reaction Ru(Me-amd)2(CO)2* → Ru(Me-amd)(CO)2* + Me-amd* on Al/Ru-terminated RuAl(110), Me-amd: N,N'-dimethylacetamidinate by harmonic transition-state theory on RPBE//rev-vdW-DF2 -> log10 k$_{fwd}$ (s⁻¹) at 200 °C 11.4, log10 k$_{fwd}$ (s⁻¹) at 300 °C 11.8, log10 k$_{fwd}$ (s⁻¹) at 400 °C 12.1, log10 of the reverse reaction rate per site in s⁻¹ at unit coverages and 300 °C -2.9, log10 of the reactive sticking probability at 300 °C -8.3
B1 magnesium oxide, Au$_\text{Mg}$ defect, charge +1, spin 1, about Oh symmetry, nucleus: Au with 6 O at 2.17 Å, part of the defect and with the most spin by DFT-HSE06 (remark: transition-metal guests' couplings missed their lab check; the orbital term is left out, and may be large) -> isotropic hyperfine parameter a for ¹⁹⁷Au -157 MHz, ¹⁹⁷Au hyperfine anisotropy parameter (A$_∥$ − a$_{iso}$)/2 0.00 MHz
O-vacancy defect near the interface of an amorphous La$_2$O$_3$ film on amorphous SiO$_2$, distance to interface 1 = 6.1 Å, in a-La$_2$O$_3$, La coordination number 4 by DFT-HSE06 (remark: one site in one model) -> integrated spin density in charge state 0 0.00 Bohr magnetons, nearest La–La spacing across the vacancy for q = 0 4.17 angstrom, maximum on-site spin moment from Hirshfeld partitioning, on La, charge state 0 -0.10 Bohr magnetons
a single Ni adatom on Nb(100) by transition-state theory on PBEsol with r2SCAN+rVV10's prefactor (remark: the same calculation in r2SCAN+rVV10 missed its lab check on barriers; the prefactor is assumed, and may be tenfold off) -> single-path rate of place exchange between adatom and surface atom at 25 °C 1.5e-07 s⁻¹, single-path rate of place exchange between adatom and surface atom at 100 °C 0.0011 s⁻¹, single-path rate of place exchange between adatom and surface atom at 250 °C 26 s⁻¹, single-path rate of place exchange between adatom and surface atom at 400 °C 7200 s⁻¹
zinc-blende ZnSe [F-43m], Al on Zn's site next to a vacancy of Zn, charge -1, Cs symmetry by RPBE at r2SCAN's lattice -> average Al–Se bond length (4 bonds of the defect Al, 64-site supercell, single k-point) 2.416 angstrom
reaction Ni(tmeda)Cl2(g) + 4/21 O3(g) → Ni(s) + 6/7 tmeda(g) + 2/7 HCN(g) + 4/7 CO(g) + 2 HCl(g), tmeda: tetramethylethylenediamine by ωB97M-V with measured sublimation enthalpies (remark: this method missed its lab check) -> enthalpy of reaction at 298 K 0.65 eV
clean m-HfO$_2$(001), surface Hf atom (bonded to 6 O, and to C of the adsorbate; 1.2 Å below the adsorbate-free surface's top heavy atom) beside intact adsorbed CO, areal coverage of 0.95 per square nanometer by PBEsol ΔSCF on r2SCAN+rVV10 geometries (remark: its lab check passed, but had no case like this; the surface is metastable, as it has a lower form; a bond of the surface opens; less sure for a transition metal in a compound) -> Hf 4f7/2 binding energy shift relative to the substrate peak -0.23 eV
SiO$_2$(101) (α-cristobalite, 4.9 single silanols/nm²), band of the O-H stretch of OH bonded to Hf (one mode per cell) at the reacting site before the step O-HfCl2(OH)* + H2O → O-HfCl(OH)2* + HCl (earlier: HfCl4 binds at O-H and loses Cl as HCl, then H2O replaces the grafted group's Cl with OH, releasing HCl), in-plane cell area of 1.6 nm² by rev-vdW-DF2 -> average interatomic distance in the bonds that stretch 0.973 angstrom
P4mm KNbO$_3$(001) ferroelectric capacitor with NbO$_2$-terminated SrNbO$_3$(001) top and bottom electrodes in short circuit, 17 cation planes thick, ending in KO, cubic perovskite SrNbO3 strained to fit the film, started as one domain, polarity named as it started by TASK on r2SCAN+rVV10 geometries (remark: not checked against measurements; the film split into two opposed domains, so its polarization and field are only means; sensitive to the k-mesh; carriers spilled into the film in r2SCAN+rVV10, so barriers and fields reflect a pinned band edge, not the interface; rough, as the potential in the film isn't linear) -> E$_⊥$ in the film (normal to the film plane, negative if opposing P) 0.1 MV/cm
amorphous In-Zn-O with In:Zn = 5:1, Zn atom (bonded to 4 O; 3.94 Å from the defect) at an O vacancy holding two H (charge +2; as one H on metal and a hydroxyl; the missing O was bonded to 2 In and 1 Zn; nearest metals Zn at 1.9 Å, In at 2.3 Å, In at 2.5 Å, Zn at 2.7 Å and In at 3.4 Å) by DFT-r2SCAN (remark: not checked against measurements; a learned potential made the glass; without the cell's charged background, about 0.2 eV higher per unit of positive charge; with the core hole its sign may differ) -> initial-state zinc 1s core-electron binding energy minus its mean value in the film without defects 0.21 eV, Zn 1s binding energy shift in the initial-state approximation, relative to the same atom without the defect 0.01 eV
Pt(111)/w-AlN(0001)/Pt(111) capacitor in short circuit, 8 cation planes thick, fcc Pt strained to fit the film, abrupt single-domain model, with 1/3 N removed and 1/3 O added for each outermost cation at its top interface, polarized away from the top interface, planes counted from the interface that the polarization points away from by r2SCAN+rVV10 (remark: not checked against measurements; an electrode reconstructed) -> out-of-plane polar displacement of cations relative to anions in cation layer 2 0.59 angstrom, out-of-plane polar displacement of cations relative to anions in cation layer 3 0.59 angstrom, out-of-plane polar displacement of cations relative to anions in cation layer 4 0.59 angstrom, out-of-plane polar displacement of cations relative to anions in cation layer 5 0.59 angstrom, out-of-plane polar displacement of cations relative to anions in cation layer 6 0.59 angstrom, out-of-plane polar displacement of cations relative to anions in cation layer 7 0.59 angstrom
amorphous multicomponent oxide with In, Ga and Zn cations in a mole ratio of 3:1:1, In atom (bonded to 6 O; 3.66 Å from the defect) at an O vacancy (charge 0; the missing O was bonded to 2 In and 1 Ga; nearest metals In at 1.4 Å, Ga at 1.8 Å, In at 2.9 Å, In at 3.3 Å and Zn at 3.5 Å) by LAK on r2SCAN geometries (remark: such values missed their lab check, which had only other elements; a learned potential made the glass; includes a lasting rearrangement of the glass) -> C_Q (e²qQ/h) of ¹¹⁵In -161 MHz
V on Zr's site in amorphous Cu50Zr50, mean over sites by RPBE on r2SCAN geometries (remark: the same calculation in r2SCAN missed its lab check; a learned potential made the glass; only 1 site gave a value; sites were chosen for an easy hop of the host's atom) -> E$_a$(vacancy hop) − E$_a$(Zr self-hop), from barrier difference minus vacancy binding 0.66 eV
Si(100)-(2×1), with one OH and one H on each dimer, and every OH on the same side of the row, C atom (in a molecule with no bond to the surface; bonded to 2 H, O and C) of intact adsorbed SiMe3(OEt), coverage 0.85 per nm² by PBEsol ΔSCF on r2SCAN+rVV10 geometries (remark: its lab check passed, but had no case like this; the surface is metastable, as it has a lower form) -> binding energy E$_b$ of the carbon 1s level with respect to the vacuum level of the surface without adsorbates (calibrated to one measured line) 291.71 eV
Zn2SnO4 (P4122) with Sb on 6.25% of the Zn sites (1.5×10²¹ cm⁻³), periodic array of neutral dopants, site beside 4 O, at the undoped r2SCAN lattice, site symmetry 2, no spin-orbit coupling by DFT-r2SCAN (remark: not checked against measurements) -> mean energy of the Sb p level in the conduction band above the valence band edge 4.79 eV, bottom of the Sb p level in the conduction band (above the valence band edge) 4.30 eV, highest energy of the Sb p-derived level in the conduction band, above the VBM 5.40 eV, filling of the Sb p level in the conduction band 0.0 %, share on Sb of the Sb p level in the conduction band 35 %
amorphous Ga-Zn-O with Ga:Zn = 1:1, Ga atom (bonded to 4 O; 3.54 Å from the defect) at interstitial H (charge -1; as H on metal; nearest metals Zn at 1.7 Å, Zn at 1.7 Å, Ga at 2.6 Å, Ga at 3.0 Å and Zn at 3.4 Å) by DFT-r2SCAN (remark: such values missed their lab check; a learned potential made the glass; the structure isn't a minimum in HSE06; usually not the lowest form at this charge) -> ⁷¹Ga QCC (C_Q) 16.5 MHz, electric-field-gradient (EFG) asymmetry η 0.62